Relaxed structures from a DFT study of interstitial Zn at the Ga core of the Lomer edge dislocation in GaP (F-43m)

They can include metastable forms and reference structures, such as a clean host or a free molecule. Learned potentials proposed many of the starting structures, and made any amorphous part.

The defect in the dipole's cell (Ga280P280Zn, charge +2), relaxed in r2SCAN:
561
Lattice="19.1433 -19.3605 -1.9294 19.1434 19.3605 1.9258 0 0 15.4207" pbc="T T T"
Ga 19.16 -17.304 -0.002
P 17.359 -15.87 -0.002
P 21.171 -15.919 -0.002
Ga 19.654 -11.779 -0.002
Ga 23.49 -11.806 -0.001
Ga 15.906 -11.677 -0.001
Ga 12.143 -11.51 -0.001
P 21.592 -10.394 -0.002
P 25.484 -10.448 -0.001
P 10.207 -10.254 -0.001
P 14.076 -10.265 -0.001
P 17.819 -10.343 -0.001
Ga 8.303 -6.407 -0.001
Ga 12.117 -6.427 -0.001
Ga 15.882 -6.34 -0.001
Ga 19.623 -6.259 -0.002
Ga 23.474 -6.225 -0.002
Ga 27.393 -6.127 -0.002
Ga 31.329 -6.12 -0.002
P 10.222 -5.149 -0.001
P 6.464 -5.022 -0.001
P 13.969 -5.045 -0.001
P 17.683 -4.882 -0.002
P 21.489 -4.851 -0.002
P 25.368 -4.776 -0.003
P 33.35 -4.768 -0.003
P 29.358 -4.655 -0.003
Ga 11.429 -1.262 -0.001
Ga 8.986 -1.204 -0.001
Ga 15.626 -1.19 -0.002
Ga 19.193 -0.88 -0.002
Ga 5.321 -0.792 0
Ga 1.466 -0.716 0
Ga 22.884 -0.689 -0.002
Ga 35.87 -0.67 -0.003
Ga 26.803 -0.58 -0.003
Ga 31.921 -0.574 -0.003
P 18.783 -18.649 1.926
Ga 21.388 -14.555 1.926
Ga 17.578 -14.512 1.926
P 23.396 -13.198 1.927
P 19.537 -13.142 1.926
P 15.833 -12.997 1.927
Ga 10.206 -8.966 1.927
Ga 14.066 -8.978 1.927
Ga 17.827 -9.012 1.928
Ga 21.608 -9.012 1.928
Ga 25.49 -9.023 1.928
Ga 29.353 -9.022 1.928
P 8.278 -7.698 1.925
P 12.144 -7.708 1.928
P 15.951 -7.638 1.931
P 19.699 -7.609 1.931
P 23.536 -7.619 1.928
P 27.421 -7.56 1.927
Ga 10.229 -3.875 1.93
Ga 13.839 -3.757 1.926
Ga 6.578 -3.718 1.927
Ga 21.344 -3.498 1.936
Ga 25.251 -3.382 1.926
Ga 33.483 -3.37 1.925
Ga 29.367 -3.224 1.925
P 8.462 -2.434 1.93
P 12.001 -2.416 1.946
P 4.923 -2.129 1.927
P 23.167 -2.042 1.93
P 35.559 -2.032 1.924
P 27.166 -1.929 1.926
P 31.554 -1.927 1.925
Ga 7.8 1.839 1.937
Ga 3.865 2.012 1.928
Ga 20.399 2.059 1.94
Ga 24.18 2.119 1.928
Ga 34.522 2.117 1.924
Ga 27.7 2.576 1.925
Ga 30.998 2.575 1.925
P 5.959 3.343 1.929
P 14.354 3.329 1.912
P 18.385 3.466 1.925
P 22.194 3.496 1.925
P 25.757 3.774 1.925
P 32.941 3.771 1.925
P 29.348 4.122 1.925
Ga 8.256 7.438 1.932
Ga 12.137 7.443 1.932
Ga 16.059 7.578 1.929
Ga 19.901 7.599 1.927
Ga 23.651 7.696 1.925
Ga 27.411 7.855 1.925
P 10.2 8.895 1.929
P 14.062 8.916 1.927
P 17.964 8.978 1.927
P 21.738 9.028 1.925
P 25.482 9.104 1.925
Ga 19.967 13.142 1.926
Ga 23.688 13.052 1.925
Ga 16.112 13.158 1.927
P 18.092 14.536 1.926
P 21.903 14.521 1.926
Ga 17.54 -3.586 1.959
P 15.57 -2.227 2.027
P 19.326 -2.122 1.969
Ga 12.294 1.959 2.002
Ga 16.575 2.039 2.028
P 10.088 3.084 1.968
P 12.946 0.558 3.835
Ga 19.164 -17.304 3.853
P 17.361 -15.871 3.853
P 21.178 -15.921 3.853
Ga 19.654 -11.779 3.855
Ga 23.491 -11.806 3.856
Ga 15.905 -11.677 3.855
Ga 12.143 -11.51 3.854
P 21.591 -10.394 3.856
P 25.484 -10.446 3.859
P 10.207 -10.254 3.855
P 14.076 -10.265 3.855
P 17.819 -10.344 3.856
Ga 8.299 -6.409 3.853
Ga 12.117 -6.424 3.858
Ga 15.872 -6.333 3.861
Ga 19.619 -6.257 3.867
Ga 23.47 -6.221 3.857
Ga 27.391 -6.124 3.854
Ga 31.329 -6.12 3.853
P 10.216 -5.155 3.855
P 6.462 -5.022 3.855
P 13.96 -5.036 3.864
P 17.681 -4.888 3.891
P 21.485 -4.849 3.867
P 25.365 -4.774 3.855
P 33.35 -4.767 3.852
P 29.357 -4.654 3.853
Ga 8.983 -1.187 3.853
Ga 11.403 -1.175 3.866
Ga 5.311 -0.794 3.857
Ga 15.058 -0.753 3.871
Ga 1.462 -0.716 3.855
Ga 18.972 -0.725 3.871
Ga 22.849 -0.676 3.856
Ga 35.868 -0.67 3.852
Ga 26.793 -0.577 3.853
Ga 31.92 -0.574 3.852
P 7.413 0.515 3.859
P 3.512 0.666 3.856
P 16.898 0.651 3.887
P 20.776 0.713 3.858
P 24.661 0.786 3.854
P 34.042 0.785 3.852
P 28.23 1.296 3.853
P 30.469 1.294 3.852
Ga 10.155 4.516 3.895
Ga 6.135 4.721 3.861
Ga 14.252 4.749 3.894
Ga 18.162 4.828 3.869
Ga 21.977 4.858 3.856
Ga 25.659 5.096 3.853
Ga 33.039 5.09 3.852
Ga 29.348 5.367 3.853
P 8.216 6.007 3.869
P 12.152 5.985 3.855
P 16.148 6.167 3.85
P 20.017 6.228 3.854
P 23.722 6.37 3.852
P 27.417 6.574 3.853
P 31.281 6.571 3.852
Ga 14.075 10.349 3.856
Ga 17.961 10.371 3.855
Ga 21.736 10.369 3.853
Ga 25.493 10.398 3.852
P 23.613 11.738 3.853
P 12.143 11.804 3.855
P 16.029 11.753 3.854
P 19.869 11.773 3.853
Ga 18.274 15.91 3.854
Ga 22.093 15.877 3.853
P 20.275 17.296 3.853
P 18.783 -18.648 5.781
Ga 21.392 -14.557 5.781
Ga 17.579 -14.513 5.781
P 23.402 -13.203 5.78
P 19.539 -13.145 5.781
P 15.833 -13 5.781
Ga 10.204 -8.965 5.783
Ga 14.064 -8.977 5.784
Ga 17.823 -9.009 5.784
Ga 21.605 -9.01 5.786
Ga 25.485 -9.016 5.782
Ga 29.355 -9.023 5.78
P 8.276 -7.698 5.781
P 12.141 -7.707 5.785
P 15.945 -7.637 5.788
P 19.695 -7.608 5.793
P 23.531 -7.615 5.785
P 27.42 -7.56 5.781
Ga 10.205 -3.875 5.782
Ga 6.572 -3.715 5.782
Ga 13.827 -3.716 5.783
Ga 17.46 -3.482 5.783
Ga 21.298 -3.461 5.784
Ga 25.235 -3.375 5.781
Ga 33.481 -3.369 5.78
Ga 29.361 -3.222 5.78
P 8.447 -2.425 5.781
P 11.962 -2.417 5.783
P 4.913 -2.13 5.784
P 15.481 -2.119 5.778
P 19.286 -2.074 5.789
P 23.148 -2.036 5.783
P 35.556 -2.032 5.779
P 27.157 -1.928 5.781
P 31.551 -1.926 5.78
Ga 7.839 1.835 5.785
Ga 12.523 1.853 5.787
Ga 3.875 2.011 5.783
Ga 16.523 2.033 5.802
Ga 20.391 2.066 5.786
Ga 24.177 2.12 5.782
Ga 34.523 2.117 5.779
Ga 27.699 2.576 5.78
Ga 30.998 2.574 5.78
P 10.191 3.004 5.785
P 5.98 3.334 5.783
P 14.412 3.332 5.788
P 18.372 3.446 5.784
P 22.193 3.495 5.781
P 25.756 3.773 5.78
P 32.941 3.769 5.779
P 29.348 4.121 5.78
Ga 8.256 7.44 5.794
Ga 12.145 7.436 5.788
Ga 16.061 7.569 5.785
Ga 19.903 7.598 5.783
Ga 23.651 7.696 5.78
Ga 27.411 7.855 5.781
P 10.205 8.892 5.784
P 14.066 8.914 5.782
P 17.964 8.975 5.78
P 21.739 9.028 5.78
P 25.482 9.105 5.78
Ga 19.966 13.142 5.781
Ga 23.687 13.053 5.78
Ga 16.111 13.158 5.782
P 18.091 14.536 5.781
P 21.902 14.521 5.781
Ga 19.163 -17.304 7.708
P 17.361 -15.871 7.708
P 21.178 -15.921 7.708
Ga 19.654 -11.781 7.708
Ga 23.492 -11.809 7.706
Ga 15.904 -11.679 7.709
Ga 12.141 -11.512 7.709
P 21.593 -10.4 7.707
P 25.484 -10.448 7.703
P 10.205 -10.255 7.709
P 14.074 -10.269 7.709
P 17.818 -10.347 7.708
Ga 8.295 -6.41 7.71
Ga 12.115 -6.414 7.709
Ga 15.866 -6.315 7.709
Ga 19.592 -6.225 7.708
Ga 23.457 -6.211 7.708
Ga 27.386 -6.122 7.707
Ga 31.327 -6.119 7.707
P 10.208 -5.153 7.709
P 6.459 -5.021 7.71
P 13.953 -5.022 7.709
P 17.649 -4.84 7.708
P 21.47 -4.834 7.708
P 25.358 -4.771 7.708
P 33.348 -4.767 7.707
P 29.354 -4.653 7.707
Ga 8.985 -1.186 7.709
Ga 11.405 -1.18 7.709
Ga 5.313 -0.792 7.71
Ga 15.069 -0.778 7.709
Ga 1.462 -0.716 7.71
Ga 18.947 -0.711 7.709
Ga 22.838 -0.67 7.708
Ga 35.868 -0.67 7.707
Ga 26.788 -0.575 7.708
Ga 31.92 -0.574 7.707
P 7.417 0.517 7.71
P 12.972 0.53 7.709
P 3.513 0.666 7.71
P 16.886 0.665 7.708
P 20.769 0.713 7.708
P 24.658 0.786 7.708
P 34.042 0.785 7.707
P 28.229 1.296 7.707
P 30.469 1.294 7.707
Ga 10.195 4.47 7.709
Ga 6.146 4.718 7.709
Ga 14.254 4.736 7.709
Ga 18.16 4.823 7.709
Ga 21.977 4.859 7.708
Ga 25.659 5.095 7.708
Ga 33.038 5.089 7.707
Ga 29.348 5.367 7.707
P 8.24 5.981 7.709
P 12.161 5.982 7.709
P 16.148 6.166 7.709
P 20.016 6.226 7.709
P 23.722 6.37 7.708
P 27.416 6.574 7.708
P 31.281 6.57 7.707
Ga 14.076 10.349 7.709
Ga 17.959 10.368 7.709
Ga 21.736 10.369 7.708
Ga 25.492 10.398 7.707
P 23.613 11.739 7.708
P 12.143 11.804 7.71
P 16.03 11.753 7.709
P 19.868 11.771 7.708
Ga 18.271 15.91 7.709
Ga 22.087 15.876 7.709
P 20.271 17.296 7.708
P 18.783 -18.649 9.636
Ga 21.388 -14.557 9.635
Ga 17.577 -14.513 9.636
P 23.396 -13.2 9.634
P 19.537 -13.144 9.635
P 15.832 -12.999 9.637
Ga 10.204 -8.965 9.636
Ga 14.064 -8.977 9.633
Ga 17.823 -9.009 9.633
Ga 21.606 -9.011 9.629
Ga 25.488 -9.022 9.631
Ga 29.352 -9.022 9.631
P 8.276 -7.698 9.638
P 12.141 -7.707 9.633
P 15.945 -7.637 9.629
P 19.695 -7.609 9.623
P 23.533 -7.619 9.63
P 27.419 -7.56 9.633
Ga 10.205 -3.875 9.637
Ga 6.572 -3.715 9.637
Ga 13.828 -3.716 9.635
Ga 17.46 -3.483 9.633
Ga 21.298 -3.461 9.632
Ga 25.235 -3.375 9.634
Ga 33.481 -3.369 9.635
Ga 29.361 -3.222 9.635
P 8.447 -2.425 9.637
P 11.962 -2.417 9.636
P 4.913 -2.129 9.636
P 15.481 -2.119 9.639
P 19.286 -2.074 9.628
P 23.148 -2.036 9.634
P 35.556 -2.032 9.634
P 27.157 -1.928 9.635
P 31.551 -1.926 9.635
Ga 7.839 1.835 9.634
Ga 12.523 1.853 9.63
Ga 3.875 2.011 9.637
Ga 16.523 2.033 9.615
Ga 20.391 2.066 9.63
Ga 24.177 2.12 9.635
Ga 34.523 2.117 9.634
Ga 27.699 2.576 9.635
Ga 30.998 2.574 9.635
P 10.191 3.004 9.634
P 5.98 3.334 9.636
P 14.412 3.332 9.63
P 18.372 3.446 9.634
P 22.193 3.496 9.636
P 25.756 3.774 9.635
P 32.941 3.769 9.635
P 29.348 4.121 9.635
Ga 8.257 7.439 9.626
Ga 12.145 7.436 9.631
Ga 16.061 7.569 9.633
Ga 19.903 7.598 9.634
Ga 23.651 7.696 9.635
Ga 27.41 7.855 9.635
P 10.205 8.891 9.636
P 14.066 8.914 9.636
P 17.964 8.975 9.638
P 21.739 9.029 9.636
P 25.482 9.105 9.636
Ga 19.964 13.141 9.636
Ga 23.685 13.053 9.636
Ga 16.11 13.158 9.636
P 18.089 14.535 9.636
P 21.899 14.52 9.636
Ga 19.62 -6.258 11.549
P 17.681 -4.888 11.525
P 21.486 -4.851 11.549
Ga 15.058 -0.753 11.546
Ga 18.972 -0.725 11.546
P 16.898 0.651 11.53
Ga 10.155 4.515 11.524
Ga 14.252 4.749 11.524
Ga 18.162 4.828 11.549
P 8.217 6.006 11.55
Ga 19.16 -17.304 11.564
P 17.358 -15.871 11.564
P 21.171 -15.92 11.563
Ga 19.653 -11.779 11.562
Ga 23.489 -11.806 11.56
Ga 15.905 -11.677 11.563
Ga 12.142 -11.51 11.564
P 21.591 -10.394 11.559
P 25.484 -10.448 11.56
P 10.206 -10.254 11.564
P 14.075 -10.265 11.562
P 17.818 -10.344 11.561
Ga 8.299 -6.409 11.566
Ga 12.117 -6.424 11.56
Ga 15.872 -6.333 11.557
Ga 23.471 -6.223 11.557
Ga 27.391 -6.125 11.561
Ga 31.328 -6.12 11.562
P 10.216 -5.155 11.563
P 6.462 -5.022 11.565
P 13.96 -5.036 11.554
P 25.365 -4.775 11.56
P 33.349 -4.767 11.562
P 29.357 -4.654 11.562
Ga 8.983 -1.187 11.565
Ga 11.403 -1.175 11.553
Ga 5.311 -0.794 11.563
Ga 1.462 -0.716 11.565
Ga 22.849 -0.677 11.56
Ga 35.868 -0.67 11.562
Ga 26.793 -0.577 11.562
Ga 31.92 -0.574 11.562
P 7.413 0.515 11.56
P 12.946 0.558 11.583
P 3.512 0.666 11.565
P 20.777 0.713 11.558
P 24.661 0.786 11.563
P 34.042 0.785 11.562
P 28.23 1.297 11.562
P 30.469 1.294 11.563
Ga 6.135 4.72 11.559
Ga 21.977 4.859 11.561
Ga 25.659 5.096 11.562
Ga 33.038 5.089 11.562
Ga 29.347 5.367 11.563
P 12.153 5.985 11.563
P 16.148 6.167 11.568
P 20.017 6.228 11.563
P 23.722 6.37 11.564
P 27.416 6.574 11.563
P 31.28 6.57 11.563
Ga 14.074 10.349 11.562
Ga 17.96 10.371 11.563
Ga 21.735 10.369 11.563
Ga 25.491 10.398 11.564
P 23.612 11.739 11.564
P 12.142 11.804 11.564
P 16.029 11.753 11.564
P 19.868 11.773 11.564
Ga 18.271 15.91 11.564
Ga 22.087 15.876 11.563
P 20.271 17.296 11.564
P 15.571 -2.227 13.39
P 19.326 -2.123 13.447
Ga 12.294 1.959 13.415
Ga 16.576 2.038 13.388
P 18.785 -18.649 13.492
Ga 21.386 -14.555 13.491
Ga 17.577 -14.512 13.491
P 23.393 -13.197 13.49
P 19.536 -13.141 13.491
P 15.832 -12.997 13.491
Ga 10.206 -8.966 13.492
Ga 14.066 -8.978 13.491
Ga 17.827 -9.012 13.489
Ga 21.608 -9.012 13.489
Ga 25.489 -9.023 13.49
Ga 29.353 -9.022 13.49
P 8.278 -7.698 13.494
P 12.144 -7.708 13.49
P 15.951 -7.638 13.487
P 19.699 -7.609 13.486
P 23.536 -7.619 13.488
P 27.42 -7.561 13.49
Ga 10.229 -3.875 13.489
Ga 13.839 -3.757 13.492
Ga 6.578 -3.718 13.493
Ga 17.54 -3.586 13.457
Ga 21.345 -3.499 13.479
Ga 25.251 -3.382 13.489
Ga 33.483 -3.37 13.49
Ga 29.367 -3.224 13.49
P 8.462 -2.434 13.489
P 12.001 -2.417 13.473
P 4.923 -2.128 13.493
P 23.167 -2.043 13.486
P 35.559 -2.032 13.49
P 27.166 -1.929 13.489
P 31.553 -1.927 13.49
Ga 7.8 1.838 13.482
Ga 3.865 2.011 13.492
Ga 20.399 2.059 13.476
Ga 24.18 2.119 13.489
Ga 34.522 2.117 13.49
Ga 27.699 2.575 13.49
Ga 30.998 2.575 13.49
P 10.088 3.084 13.451
P 5.959 3.342 13.491
P 14.354 3.329 13.506
P 18.385 3.466 13.493
P 22.194 3.496 13.492
P 25.757 3.774 13.49
P 32.94 3.77 13.49
P 29.348 4.121 13.491
Ga 8.256 7.438 13.486
Ga 12.137 7.443 13.486
Ga 16.059 7.578 13.489
Ga 19.901 7.599 13.49
Ga 23.651 7.696 13.491
Ga 27.41 7.855 13.49
P 10.2 8.895 13.489
P 14.061 8.916 13.491
P 17.964 8.978 13.492
P 21.738 9.028 13.491
P 25.482 9.105 13.492
Ga 19.966 13.142 13.492
Ga 23.687 13.053 13.491
Ga 16.111 13.158 13.492
P 18.091 14.536 13.492
P 21.902 14.521 13.492
P 7.433 0.518 15.42
P 3.518 0.665 15.421
P 16.961 0.707 15.419
P 20.811 0.729 15.419
P 12.576 0.758 15.419
P 24.676 0.79 15.419
P 34.043 0.784 15.417
P 28.233 1.297 15.418
P 30.472 1.295 15.418
Zn 14.697 1.532 15.418
Ga 10.153 4.505 15.42
Ga 6.13 4.721 15.42
Ga 14.229 4.784 15.42
Ga 18.149 4.837 15.419
Ga 21.974 4.859 15.419
Ga 25.658 5.096 15.418
Ga 33.038 5.09 15.418
Ga 29.347 5.367 15.418
P 8.216 6.001 15.42
P 12.134 5.998 15.42
P 16.143 6.177 15.419
P 20.012 6.228 15.419
P 23.72 6.37 15.418
P 27.415 6.574 15.418
P 31.28 6.571 15.417
Ga 14.074 10.35 15.42
Ga 17.96 10.371 15.419
Ga 21.735 10.369 15.419
Ga 25.493 10.398 15.419
P 23.613 11.738 15.418
P 12.142 11.804 15.419
P 16.029 11.753 15.42
P 19.869 11.773 15.419
Ga 18.274 15.91 15.419
Ga 22.094 15.877 15.419
P 20.275 17.296 15.419
